First-principles data

PET-MAD-S 1.6 (machine-learned potential) gives ordered Mg0.5Zn0.5O (Pmc21, no. 26) an average volume per atom of 11.8 Å³/atom.